Calculated properties

Crystal & Space group & Case & Functional & Remark & Result \\
\hline
TiAu5 & Cmmm & P = 20 GPa & BLYP & - & electronic DOS in a window of about ±0.2 eV centered on the Fermi energy 0.695 states/eV per atom; spin polarisation of the electronic states near the Fermi level 24.80 %; max. atomic spin moment ms 0.507 μB \\
Cu2MnGeS2Te2 & Fmm2 & - & optB88-vdW & - & electronic DOS in a window of about ±0.2 eV centered on the Fermi energy 0.188 states/eV per atom; spin polarisation of the electronic states near the Fermi level 3.63 %; max. atomic spin moment ms 4.070 μB \\
Ag2CuSbTe4 & I-42m & under uniaxial strain of -1% in the [100] direction & DFT-PBEsol & - & electronic DOS in a window of about ±0.2 eV centered on the Fermi energy 0.450 states/eV per atom; energy relative to the unstrained structure 0.224 meV/atom; uniaxial stress (tension positive) -0.226 GPa \\
Zr2CrMn2Fe & C2/m & - & rVV10 & doubtful & electronic DOS in a window of about ±0.2 eV centered on the Fermi energy 0.893 states/eV per atom; spin polarisation of the electronic states near the Fermi level 11.37 %; max. atomic spin moment ms 1.823 μB \\
LaRhAs & I4_1md & - & DFT-PBEsol & - & electronic DOS in a window of about ±0.2 eV centered on the Fermi energy 0.558 states/eV per atom \\
Hf4ZnP & I422 & - & v2-sregTM & - & electronic DOS in a window of about ±0.2 eV centered on the Fermi energy 0.806 states/eV per atom \\
La2YSnN & P4/mmm & - & vdW-DF & - & electronic DOS in a window of about ±0.2 eV centered on the Fermi energy 0.795 states/eV per atom \\
TiZrIn & I4mm & on the lattice of ScZrIn & DFT-PBEsol & - & electronic DOS in a window of about ±0.2 eV centered on the Fermi energy 0.892 states/eV per atom; mean Fermi velocity ⟨vF⟩ 2.889 10⁵ m/s; free-carrier plasma energy averaged over all directions 3.261 eV; intraband plasma energy for polarisation parallel to the basal plane 3.577 eV; Drude ħω_p (c-axis component) 2.511 eV; orientationally averaged ρλ figure of merit 15.70 10⁻¹⁶ Ω m² \\
ScPtAu & I4mm & - & HISS & - & electronic DOS in a window of about ±0.2 eV centered on the Fermi energy 0.399 states/eV per atom; mean Fermi velocity ⟨vF⟩ 6.232 10⁵ m/s \\
RhAu2Zn3 & P4/mmm & - & r²SCAN+rVV10 & - & electronic DOS in a window of about ±0.2 eV centered on the Fermi energy 0.241 states/eV per atom \\
AuSn & P2_1/m & - & HISS & - & electronic DOS in a window of about ±0.2 eV centered on the Fermi energy 0.328 states/eV per atom; mean Fermi velocity ⟨vF⟩ 11.96 10⁵ m/s \\
VAu3 & P4/nmm & - & HISS & - & electronic DOS in a window of about ±0.2 eV centered on the Fermi energy 0.377 states/eV per atom \\
W2IrRu & P4/mmm & - & MS-PBEl & - & electronic DOS in a window of about ±0.2 eV centered on the Fermi energy 0.733 states/eV per atom; mean Fermi velocity ⟨vF⟩ 5.671 10⁵ m/s \\
Ta3Ru2In3 & P-62m & - & DFT-PBEsol & - & electronic DOS in a window of about ±0.2 eV centered on the Fermi energy 0.439 states/eV per atom; polycrystalline shear modulus in the Voigt-Reuss-Hill approximation 79.72 GPa; Young's modulus E in the Hill approximation 208.3 GPa; single-crystal elastic constant C11 273.2 GPa; single-crystal elastic constant C12 137.2 GPa; single-crystal elastic constant C13 119.8 GPa \\
MgAuZn2 & I4/mmm & - & HSE12 & - & electronic DOS in a window of about ±0.2 eV centered on the Fermi energy 0.161 states/eV per atom; mean Fermi velocity ⟨vF⟩ 13.30 10⁵ m/s \\
Sr2CuIn3 & Cm & - & DFT (r2SCAN) & - & electronic DOS in a window of about ±0.2 eV centered on the Fermi energy 0.523 states/eV per atom; free-carrier plasma energy averaged over all directions 3.440 eV; orientationally averaged ρλ figure of merit 21.00 10⁻¹⁶ Ω m² \\
MgTiAuAg & F-43m & - & hybrid DFT (HSE06) & - & electronic DOS in a window of about ±0.2 eV centered on the Fermi energy 0.421 states/eV per atom; mean Fermi velocity ⟨vF⟩ 5.414 10⁵ m/s \\
TaO & R-3m & in the VO lattice & hybrid DFT (HSE06) & - & electronic DOS in a window of about ±0.2 eV centered on the Fermi energy 0.288 states/eV per atom; mean Fermi velocity ⟨vF⟩ 11.23 10⁵ m/s \\
Ti2Ta2Ru & I4/mmm & - & SCAN & - & electronic DOS in a window of about ±0.2 eV centered on the Fermi energy 1.157 states/eV per atom \\
Y2Cu6B & Fm-3m & - & DFT (r2SCAN) & - & electronic DOS in a window of about ±0.2 eV centered on the Fermi energy 0.659 states/eV per atom \\
Ta2NbAsB2 & Amm2 & in the Ta2NbAsP2 lattice & HSE12s & - & electronic DOS in a window of about ±0.2 eV centered on the Fermi energy 0.535 states/eV per atom \\
SrZrPd2 & P4/mmm & - & AM05 & - & electronic DOS in a window of about ±0.2 eV centered on the Fermi energy 0.654 states/eV per atom \\
Pd4Se & P-421c & - & OFR2 & - & electronic DOS in a window of about ±0.2 eV centered on the Fermi energy 0.476 states/eV per atom \\
TiTaPd2Si2 & Amm2 & - & TM & doubtful: it relaxed to a cell whose proportions differ from the given one's by over 8% & electronic DOS in a window of about ±0.2 eV centered on the Fermi energy 0.696 states/eV per atom \\
Ag5Sn & R32 & - & r²SCAN+D3(BJ) & - & electronic DOS in a window of about ±0.2 eV centered on the Fermi energy 0.265 states/eV per atom \\
Ag2InSnSb2 & R3m & -0.75% uniaxial strain along [0001] & AM05 & - & electronic DOS in a window of about ±0.2 eV centered on the Fermi energy 0.402 states/eV per atom \\
Hf2ZrC3 & I4/mmm & - & hybrid DFT (HSE06) & - & electronic DOS in a window of about ±0.2 eV centered on the Fermi energy 0.090 states/eV per atom \\
SrLaSi2 & Cmcm & - & HISS & - & electronic DOS in a window of about ±0.2 eV centered on the Fermi energy 0.484 states/eV per atom \\
LaPdIn3 & I4mm & - & hybrid DFT (HSE06) & - & electronic DOS in a window of about ±0.2 eV centered on the Fermi energy 0.385 states/eV per atom \\
IrAl2 & Immm & - & rev-vdW-DF2 & - & electronic DOS in a window of about ±0.2 eV centered on the Fermi energy 0.186 states/eV per atom; mean Fermi velocity ⟨vF⟩ 7.675 10⁵ m/s; free-carrier plasma energy averaged over all directions 4.633 eV; orientationally averaged ρλ figure of merit 18.82 10⁻¹⁶ Ω m² \\
MgSc2B6 & P6/mmm & - & DFT-PBEsol & - & electronic DOS in a window of about ±0.2 eV centered on the Fermi energy 0.239 states/eV per atom; polycrystalline shear modulus in the Voigt-Reuss-Hill approximation 179.6 GPa; Young's modulus E in the Hill approximation 406.4 GPa; single-crystal elastic constant C11 487.4 GPa; single-crystal elastic constant C12 60.76 GPa; single-crystal elastic constant C13 51.35 GPa \\
TaCo & Pm-3m & in the VCo lattice & TPSS & - & electronic DOS in a window of about ±0.2 eV centered on the Fermi energy 0.668 states/eV per atom; mean Fermi velocity ⟨vF⟩ 4.094 10⁵ m/s; spin polarisation of the electronic states near the Fermi level 21.29 %; max. atomic spin moment ms 1.369 μB \\